Simulation summary

the reaction CH2CH* → CH2C* + H* on Ir(100) / harmonic transition-state theory on RPBE//rev-vdW-DF2 / log10 of the forward rate constant in s⁻¹ (200 °C) 6.2 / log10 of the forward rate constant in s⁻¹ (300 °C) 7.6 / log10 of the forward rate constant in s⁻¹ (400 °C) 8.5 / log10 of the backward rate constant in s⁻¹ (300 °C, per site at unit coverages) 4.7
reaction MoCp(CO)2(NO)* + O* → Mo(cyclo[CCHCHCHCH])(CO)2(NO)* + OH* on Mo(110) precovered with 4.6 O per nm², slab cell with a surface area of 1.75 nm² / harmonic transition-state theory on optB88-vdW//rev-vdW-DF2 (remark: the same calculation in rev-vdW-DF2 missed its lab check on clean surfaces' barriers; the barrier may be too high, as the path starts above the reactants' lowest state; may be too fast, as any rise to the separated fragments isn't counted) / log10 of the forward rate constant in s⁻¹ (200 °C, per site at unit coverages) -16.8 / log10 of the forward rate constant in s⁻¹ (300 °C, per site at unit coverages) -11.5 / log10 of the forward rate constant in s⁻¹ (400 °C, per site at unit coverages) -7.8
the reaction Ru(C6H6)(chd)* + O* → Ru(cyclo[CH2CHCHCHCHCH])(C6H6)* + OH* on Ru(10-15) precovered with 5.9 O per nm², 1.69 nm² cell, chd: 1,3-cyclohexadiene / harmonic transition-state theory on optB88-vdW//rev-vdW-DF2 (remark: the same calculation in rev-vdW-DF2 missed its lab check on clean surfaces' barriers; the layer rearranges into a higher form than its reference, and a lower one may exist; an adsorbate's ring lies on the surface, and has nearly left its metal; the barrier may be far too high, as the path may not begin at the reactant's lowest pose; the search may have missed a lower arrangement of the layer; may be too fast, as any rise to the separated fragments isn't counted) / log10 of the forward rate constant in s⁻¹ (200 °C, per site at unit coverages) -3.9 / log10 of the forward rate constant in s⁻¹ (300 °C, per site at unit coverages) -0.9 / log10 of the forward rate constant in s⁻¹ (400 °C, per site at unit coverages) 1.2
BHCl* dissociation to BH* + Cl* at the (100) surface of rhodium / harmonic transition-state theory on rev-vdW-DF2 (remark: this method missed its lab check on barriers) / log10 of the forward rate constant in s⁻¹ (200 °C) 12.6 / log10 of the forward rate constant in s⁻¹ (300 °C) 12.6 / log10 of the forward rate constant in s⁻¹ (400 °C) 12.6 / log10 of the backward rate constant in s⁻¹ (300 °C, per site at unit coverages) 0.7